{"formula": "Si diffusion into the Rh(111) surface", "case": "areal density 1.8 Si nm⁻², inward hop from the lowest-energy on-surface site to the lowest-energy site between 2.15 and 4.3 Å deep", "xc": "rev-vdW-DF2", "remark": "not checked against measurements; the saddle leads to a state with a displaced host atom", "overall barrier height excluding zero-point energy [eV]": 3.28, "ZPE correction to E_a [eV]": 0}
{"formula": "wurtzite ZnO", "sg": "P63mc", "case": "Pb on Zn's site, neutral, 1e20 defects/cm³", "xc": "PBEsol (partly with r²SCAN force constants) + T-matrix and Boltzmann transport", "remark": "the same calculation in r2SCAN missed its lab check; the longest shear waves are probably too slow", "⟨τ_ph-def⁻¹⟩ at 0.5 THz (IFC perturbation only) [ns⁻¹]": 0.098, "⟨τ_ph-def⁻¹⟩ at 1 THz (IFC perturbation only) [ns⁻¹]": 1.9}
{"formula": "barium zirconium oxide (BaZrO3)", "sg": "Pm-3m, #221", "case": "(100) surface plane, cubic perovskite structure, 16.8 Å slab, relaxed in the 1×1 cell, cut between atomic planes 2.10 Å apart, with Zr and O outermost on one side and Ba and O on the other, on the side cut with Ba and O outermost, for the Ba atom 0.14 Å below the outermost atom", "xc": "r²SCAN", "remark": "may depend on the slab's thickness", "outward displacement from the ideal bulk position [Å]": -0.16, "lateral displacement relative to the bulk-terminated position [Å]": 0.00, "Bader effective charge Q [e]": 1.57, "closest Ba-O contact [Å]": 2.85}
{"formula": "the aqueous cleavage of the Si-O bond of Si(OSiH3)(OH)2-OSiH3 (a cluster model of SiO2) by acid hydrolysis with H3O⁺", "case": "1 further explicit water, etchant at 1 mol/L, associative path", "xc": "r²SCAN-D4/SMD//B3LYP-D4", "remark": "this method missed its lab check; with so few waters the separated reactants lie too high, so the etchant seems too reactive", "G(reactant complex) − G(separated reactants) at 25 °C [kJ/mol]": 23.8, "Gibbs free energy of the intermediate (adduct) relative to the separated reactants at 25 °C [kJ/mol]": 81.1, "ΔG(separated reactants → TS2) for Si–O bond cleavage with transfer of hydrogen at 25 °C [kJ/mol]": 83.3, "relative free energy of the product complex (PC) at 25 °C, with the sum of the isolated reactants set to zero [kJ/mol]": 50.7}
{"formula": "reaction Al(N(CH3)2)3* → Al(N(CH3)2)2* + N(CH3)2* on Al/Ni-terminated NiAl(110) precovered with 2.4 dmap per nm²", "case": "1.64 nm² cell, dmap: 1-dimethylamino-2-propoxide", "xc": "optB88-vdW//rev-vdW-DF2", "remark": "the same calculation in rev-vdW-DF2 missed its lab check on clean surfaces' barriers; the layer has a lower arrangement that the search missed; the surface itself rearranges; the layer rearranges into a higher form than its reference, and a lower one may exist", "change in transition-state energy from the clean surface, with both energies relative to the gas [eV]": 1.56}
{"formula": "w-AlN", "case": "tantalum on the aluminum site (Ta_{Al}), charge 0, spin 1, about C3v symmetry, nucleus: Al with 4 N at 1.87 to 1.91 Å, 3.31 Å from the atom with the most spin, mean of 3 alike", "xc": "HSE", "remark": "the isotropic part lacks core polarization", "²⁷Al isotropic hyperfine coupling constant [MHz]": 7.78, "²⁷Al dipolar hyperfine coupling b (A_∥ = a_iso + 2b) [MHz]": 0.59}
{"formula": "wurtzite AlN co-doped with Ca (16.7% of cation sites) and Ti (16.7% of cation sites)", "case": "(0001)-oriented film at -3% biaxial strain, single Al32Ca8Ti8N48 special quasirandom structure, lowest unconstrained polarization-switching path found for 48 formula units", "xc": "HSE06 on r²SCAN+rVV10 geometries", "remark": "not checked against measurements", "energy barrier for polarization reversal [meV per formula unit]": 53.4}
{"formula": "theta-Al2O3", "sg": "C2/m, #12", "case": "migration of the platinum interstitial, path: the lowest for long-range travel along one line, charge 0", "xc": "HSE", "remark": "not checked against measurements", "activation energy for migration [eV]": 0.96, "activation volume for migration (positive when the barrier increases with pressure) [Å3]": 2.0, "strain derivative of the migration barrier for biaxial strain in the (001) plane (tensile positive) [meV/%]": -46, "dE_m/dε (uniaxial stress ∥ [100], tensile ε > 0) [meV/%]": -15}
{"formula": "abstraction Ta(CH3O)5(g) + OH(g) → Ta(CH3O)4(HCHO)(g) + H2O(g)", "xc": "collision theory for hard spheres 5 Å across", "remark": "not checked against measurements; no saddle was found, and the real rate may be far lower", "log10 k_∞ at 100 °C (upper limit, k_∞ in cm³ molecule⁻¹ s⁻¹)": -9.3, "log10 k_∞ at 200 °C (upper limit, k_∞ in cm³ molecule⁻¹ s⁻¹)": -9.2, "log10 k_∞ at 300 °C (upper limit, k_∞ in cm³ molecule⁻¹ s⁻¹)": -9.2, "log10 k_∞ at 400 °C (upper limit, k_∞ in cm³ molecule⁻¹ s⁻¹)": -9.1}
{"formula": "CsCl-type IrAl(110) / 4 atomic planes of rock-salt TiN(001) / CsCl-type IrAl(110) junction", "case": "written from the bottom layer up, lattice-matched with 7:10:7 surface cells, strains up to 0.6%, close-packed rows misoriented by 9° at the lower interface and 9° at the upper", "xc": "RPBE", "remark": "the same calculation in r2SCAN missed its lab check; an idealized interface", "W_adh of the upper IrAl on TiN [J m-2]": 0.94}
{"formula": "the reaction H2O2* → 2 OH* on Pt(111)", "xc": "optB88-vdW//rev-vdW-DF2", "remark": "the same calculation in rev-vdW-DF2 missed its lab check", "forward activation barrier from the adsorbed reactant [eV]": 0.14, "transition-state energy relative to the gas-phase reactant [eV]": -0.38}
{"formula": "amorphous SiO2 with a surface fluorine density of 4.1 nm⁻²", "case": "N atom (bonded to 2 C and Hf; one of 3 alike) of intact adsorbed Hf(NEtMe)4, surface coverage 0.69 nm⁻²", "xc": "r²SCAN ΔSCF on r²SCAN+rVV10 geometries", "remark": "its lab check passed, but had no case like this; one small patch, and a learned potential made the glass; the surface is metastable, as it has a lower form", "BE(N 1s) relative to E_vac of the surface prior to adsorption (single-line experimental calibration) [eV]": 403.35}
{"formula": "the aqueous oxidation of the Ge-H bond of Ge(SiH3)3-H (a cluster model of SiGe) by H2O2 with HF", "case": "3 further explicit waters, etchant at 1 mol/L, its parts already together, one-step oxidation", "xc": "B3LYP-D4/C-PCM", "remark": "this method missed its lab check; B3LYP-D4 and ωB97M-V disagree, so the saddle may be misplaced; ωB97M-V's barriers for Ge and SiGe are far above those from measured etch rates", "Gibbs energy change at 25 °C on going from the structure at the foot of the ωB97M-V barrier to the one at its top [kJ/mol]": 105.8}
{"formula": "gaseous SbH2(NEt2)", "case": "name: (diethylamido)dihydridoantimony", "xc": "ωB97M-V//ωB97X-D3(BJ)", "N 2p contribution to the orbital from which the electron is removed in vertical ionisation [%]": 69, "H 1s contribution to the orbital from which the electron is removed in vertical ionisation [%]": 15, "C 2p contribution to the orbital from which the electron is removed in vertical ionisation [%]": 8, "RMS radius of the orbital vacated by vertical ionization [Å]": 1.6}
{"formula": "S substituting for Cu at the metastable Σ5 (310)[001] symmetric tilt grain boundary in θ-CuAl2", "case": "one impurity atom per 0.91 nm²", "xc": "GGA-PBEsol", "remark": "not checked against measurements; the solute relaxes over 1 Å off that site", "segregation energy from its most stable form, off the lattice sites beside an empty Cu site, in bulk CuAl2 (negative if bound) (most stable site) [eV]": -1.29}
{"formula": "Ru(0001) with a (2×2) O adlayer at quarter-monolayer coverage in hcp hollows", "case": "band of the Ru-O stretch of O bonded to three Ru and Ti (the lower in wavenumber of 2 such; 2 modes per cell) at the reacting site after the step Ti(NMe2)4 → Ti(NMe2)3* + NMe2*, supercell cross-section 1.0 nm²", "xc": "GGA-PBEsol", "remark": "the product may have lower forms", "average length of the stretching bonds [Å]": 2.082}